Within r²SCAN, Be3Co4 [R-3, no. 148] is found to have a largest atomic moment of 2.14 μB, a magnetisation of 0.70 T, a size of the spin polarisation at Fermi level of 77 % and a lead of parallel spins over the best other order of 133 meV per magnetic atom.
Within r2SCAN+rVV10, FeNaS2 [P1, no. 1] is found to have a largest atomic moment of 3.52 μB, a magnetisation of 0.00 T and a lead of parallel spins over the best other order of -373 meV per magnetic atom.
Mn2KO3 [Immm, no. 71] was studied in r2SCAN+U (remark: the magnetic order is undecided), where its largest atomic moment equals 3.71 μB, its magnetisation equals 0.00 T, its size of the spin polarisation at Fermi level equals 0.0 % and its lead of parallel spins over the best other order equals -1 meV per magnetic atom.
Within r²SCAN, TaMn [P4/nmm] is found to have a largest atomic moment of 3.23 μB, a magnetisation of 0.00 T, a size of the spin polarisation at Fermi level of 0.0 % and a lead of parallel spins over the best other order of -23 meV per magnetic atom.
NiMnO2 [Fd-3m] was studied in r²SCAN, where its largest atomic moment equals 4.09 μB, its magnetisation equals 0.00 T and its lead of parallel spins over the best other order equals -155 meV per magnetic atom.
Within r2SCAN+U, KPdCrF6 [R-3m] is found to have a largest atomic moment of 2.44 μB and a magnetisation of 0.43 T.
Zn2CrSr2As2O2 [I4/mmm, no. 139] was studied in r²SCAN, where its largest atomic moment equals 2.90 μB, its magnetisation equals 0.00 T and its lead of parallel spins over the best other order equals -119 meV per magnetic atom.
Within r²SCAN, LiFeN [Pmn21] is found to have a largest atomic moment of 2.71 μB, a magnetisation of 0.00 T and a lead of parallel spins over the best other order of -386 meV per magnetic atom.